Ba2MgB2O6 (No. 166) / DD-RSH-CAM / calculated band gap Eg: 8.4 eV
Ba2MnZn2P2O2 (No. 139) / DFT-HSE06 / calculated band gap Eg: 0.0 eV